DFT results

Crystal, Space group, System, Method, Remark, Result
a-In-Ga-O (cation ratio In:Ga = 2:1), -, "O atom (bonded to 3 In; 3.24 Å from the defect) at an O vacancy holding two H (charge 0; as two H on metals; the missing O was bonded to 1 In and 2 Ga; nearest metals Ga at 2.0 Å, Ga at 2.1 Å, In at 2.4 Å, In at 2.9 Å and Ga at 3.6 Å)", HSE06 on r²SCAN geometries, such values missed their lab check; a learned potential made the glass, ¹⁷O quadrupolar coupling constant C_Q 4.18 MHz
bare NiAl(110), -, "ordered monolayer of the alcohol C12H26O (R-OH → RO* + ½ H2, R = dodecyl), 3.46 molecules per nm², 2 per cell", rev-vdW-DF2, not checked against measurements, "average reaction energy per adsorbate (uncoated surface and gas as reference, negative = favourable) -1.81 eV; energy change per unit area on reaction of the gas with the uncoated surface (negative if energy is released) -6.3 eV/nm²; bare-substrate work function 4.89 eV"
protonolysis reaction HfCl4(g) + CH3SH(g) → Hf(CH3S)Cl3(g) + HCl(g), -, -, PW6B95-D3(BJ)//ωB97X-D3(BJ), the same calculation in ωB97M-V missed its lab check on transition metals' reaction enthalpies, molar reaction enthalpy Δ_rH at T = 298 K 62.0 kJ mol⁻¹
La2Si2O7 in non-crystalline form, -, "reaction Si-O + H2 → Si-H + H-O of one molecule with one Si-O bond, at one 1.64 Å bond picked for a low product, with the attacked Si bonded to 4 O, and the leaving O to 1 Si and 2 La at angles of 96° and 108° to the bond, in the product", r²SCAN+rVV10, a learned potential made the glass; other bonds change too, Si–O distance (attacked atom to leaving atom) 3.42 angstrom; d(Si–H) between the attacked atom and the attacking atom from the molecule 1.48 angstrom; distance between the attacking H of the molecule and the transferred H 2.48 angstrom; distance between the leaving O and the transferred H 0.98 angstrom
amorphous In-Ga-Zn-O (In:Ga:Zn = 1:3:2), -, "O atom (bonded to 1 In, 1 Ga and 1 Zn; to 2 In and 2 Zn without the defect; 2.77 Å from the defect) at interstitial H (charge -1; as a hydroxyl; nearest metals Zn at 2.4 Å, Ga at 2.4 Å, In at 2.7 Å, Zn at 2.8 Å and Zn at 2.8 Å)", LAK on r²SCAN geometries, "such values missed their lab check; a learned potential made the glass; metals trap two of the electrons, and in HSE06 such forms are almost never as stable as charge +1", ¹⁷O quadrupolar coupling constant C_Q 3.81 MHz
a single Au adatom at a B step (with a triangular microfacet) of Ru(0001), -, -, RPBE, the same calculation in r2SCAN+rVV10 missed its lab check on metal adatoms, "adsorption energy at the base of the step, with respect to an isolated atom (negative means binding) -3.045 eV"
Zn_Al near the a-Al2O3/a-InGa3Zn2O8 interface, -, "z = 0.7 Å into a-Al2O3 (z = 0 at interface 1), bonding neighbors: 6 O", hybrid DFT (HSE06), one site in one model; involves a charge at which the stack's own anions bond to each other; not converged with the cell's size; this method missed its lab check, effective correlation energy U_eff at charge state 0 0.23 eV
AlN, -, "Si incorporated on the Al sublattice next to an Al-site vacancy, spin-polarized, total moment 2 μB at charge state 0 and 1 μB at charge state -1", hybrid DFT (HSE06), "the carrier moves to other atoms on the way, and a lower barrier may exist; the carrier changes its orbital on the way; such barriers missed their lab check, and real ones can be far lower", "ΔE_b for h⁺ capture (Marcus), initial charge state -1 0.65 eV"
a-In-Zn-O (cation ratio In:Zn = 2:1), -, "O atom (neighbours In at 2.11 Å (which has 6 O), In at 2.11 Å (5 O), In at 2.20 Å (6 O)), sample 4, generated by quenching, no defect introduced", LAK ΔSCF on r²SCAN geometries, not checked against measurements; a learned potential made the glass, XPS chemical shift ΔE_b of the O 1s level relative to its mean in the defect-free film 0.05 eV
rutile GeO2, P42/mnm, "W on Ge's site, net spin 0 μB at charge +2 and 1 μB at charge +1", DD-r²SCAN + one-dimensional multiphonon theory with HSE06 coupling, "other routes probably dominate; such values missed their lab check badly, and real capture can be far faster", direct MPE electron capture cross section at 300 K (initial charge +2) 5.2e-23 cm²
F-terminated Si(100)-(2×1) (one F per dimer atom), -, "reacted Si(OEt)4 (split into C6H15FO3Si (with F from the slab, with no bond to the surface) and C2H5O (on Si)), adsorbate coverage of 0.85 per nm²", r²SCAN on r²SCAN+rVV10 geometries, other products may be lower, vacuum-level shift upon adsorption (vs. the adsorbate-free surface) -0.76 eV
bixbyite In2O3, -, "C incorporated on the O sublattice next to Ti incorporated on the In sublattice, charge +2, spin 1/2, on the In site with 6 O at a mean 2.19 Å, about C1 symmetry, nucleus: C with 1 O at 1.37 Å, 1 Ti at 1.99 Å and 2 In at 2.40 to 2.46 Å, part of the defect and with the most spin", DD-PBE0 on HSE06 geometries, -, carbon-13 contact hyperfine coupling 40.2 MHz; ¹³C anisotropic hyperfine parameter b (A∥ = a + 2b) 48.1 MHz; integrated spin magnetization in the atom's Voronoi volume 0.568 electrons
"SrO-terminated (001) surface of tetragonal SrTiO3, bare before adsorbing 2.5 HCl per nm²", -, 1.21 nm² surface cell, RPBE//r²SCAN+rVV10, -, "modification-induced vacuum level shift, measured against the potential deep inside the slab 2.79 eV"
amorphous Al2O3 between W(110) electrodes with 6.2 more O per nm², -, O atom (bonded to 2 Al at 1.84 to 1.88 Å and 2 W at 2.14 to 2.23 Å; 2.8 Å from the defect's centre; 1.7 Å into the amorphous Al2O3 from the electrode's outer plane) at H on O's site (1.5 Å into the amorphous Al2O3 from the electrode's outer plane) in a stack, LAK ΔSCF on r²SCAN geometries, "atoms' shifts narrowly missed their lab check; one small model of the interface; the stack has a lower, rebuilt form; includes a wider rearrangement of the stack; atoms move off their sites; the shift's zero is unsure by a few tenths of an eV", O 1s core-level shift relative to the mean binding energy 3 to 5.5 Å from the metal in defect-free amorphous Al2O3 -0.70 eV
pristine Ta(110) surface, -, "reaction WCl5 → WCl4* + Cl* (dissociative adsorption), 1.23 nm² surface cell", r²SCAN+rVV10, not checked against measurements; other bonds change too, energy of the product relative to the separated reactants -9.87 eV
adsorbed BF + adsorbed H → adsorbed HF + adsorbed B over Ir(100), -, -, rev-vdW-DF2, -, "length of the breaking B-F bond in the transition state 1.67 angstrom; length of the forming F-H bond in the transition state 1.07 angstrom; ν‡ (magnitude of the imaginary frequency, fixed slab) 603 cm⁻¹; q_Bader(ads) at the TS 0.35 e; ZPE correction to the forward barrier -0.03 eV"
wurtzite ZnO, P63mc, "Al on Zn's site next to N on O's site, in its lowest form at each charge", DD-r²SCAN, not checked against measurements, "relaxation volume in charge state 0 -3.2 Å3; strain derivative of the formation energy in charge state 0 under tensile biaxial strain in the (001) plane 33 meV/%; dE_f/dε for uniaxial stress ∥ [100] (ε > 0 in tension, q = 0, min. over orientations) 8 meV/%; highest slope of formation energy vs. tensile strain among defect orientations, uniaxial stress along [100], charge 0 11 meV/%"
SnF4(001) facet, -, "ligand transfer F* + BCl3 → Cl* + BFCl2, which hands Cl to a top Sn atom (originally bonded to 6 F; already with 1 Cl in place of as many F), 1.65 nm² surface cell", HSE06-D3(BJ)//r²SCAN+rVV10, not checked against measurements, "adsorption energy of the reactant in the initial state, negative when bound -0.29 eV; reaction energy before product desorption, relative to the separated reactants 0.51 eV; energy of the separated products relative to the separated reactants, in the most stable surface configuration found -0.05 eV"
the first transition state in the aqueous cleavage of the Si-Si bond of Si(OH)3-Si(OH)3 (a cluster model of silicon) by HF2⁻, -, "3 further explicit waters, etchant at 1 mol/L, associative path; at this point: Si-F forms", B3LYP-D4/C-PCM, -, Si(central)–Si(leaving) bond length 2.342 angstrom; imaginary frequency magnitude 113 cm⁻¹; internuclear distance of the nascent Si–F bond 2.314 angstrom; angle of the bond being formed to the leaving-group bond 81 °
the gas-phase oxidative addition Rh(C2H4)2(acac) + H2S → RhH(C2H4)2(acac)(SH), -, acac: acetylacetonate, ωB97X-D3(BJ), -, entropy of the singlet transition state relative to the separated reactants at 298 K and 1 bar -140.2 J/(mol K); zero-point energy of the singlet transition state relative to the separated reactants 0.4 kJ mol⁻¹
clean h-La2O3(0001) surface, -, "Si atom (in C3H9Si; bonded to 3 C, and to O of the surface) of reacted SiMe3Cl (split into C3H9Si (on O) and Cl (on La)), adsorbate coverage of 0.83 per nm²", r²SCAN ΔSCF on r²SCAN+rVV10 geometries, not checked against measurements; other products may be lower, initial-state Si 2p3/2 chemical shift relative to Si bonded to 3 C and Cl in gaseous chlorotrimethylsilane (SiMe3Cl) -0.42 eV
corundum (Al2O3), -, "C incorporated on the O sublattice next to Zn incorporated on the Al sublattice, charge 0, spin 1/2, about C1 symmetry, nucleus: Zn with 4 O at 1.93 to 2.11 Å, part of the defect, 2.46 Å from the atom with the most spin", DD-PBE0 on HSE06 geometries, this charge is never the stable one; the isotropic part lacks core polarization, isotropic part of the zinc-67 hyperfine coupling -1.13 MHz; ⁶⁷Zn dipolar hyperfine coupling T (A∥ = a_iso + 2T) 3.39 MHz
V_O with added N near the a-Al2O3/a-InGaZn4O7 interface, -, "d_int = 2.2 Å (in a-InGaZn4O7, from interface #1)", DFT (r2SCAN), one site in one model; the glass itself may hold the carrier; the defect moves or rebonds away from this site; includes a wider rearrangement of the stack; the same calculation in HSE06 missed its lab check, "E(+5/+4) − E_V, with E_V of amorphous InGaZn4O7 0.26 eV; E(+4/0) − E_V, with E_V of amorphous InGaZn4O7 0.39 eV"
HfO4Zr, #7, "La incorporated on the Zr sublattice, spin-polarized, total moment 1 μB at charge state 0 and 0 μB at charge state -1", DFT (r2SCAN), the same atoms are lower as another defect; this method missed its lab check, (0/-1) thermodynamic transition level above the valence band edge 0.15 eV; (0/-1) thermodynamic transition level below the conduction band edge 4.32 eV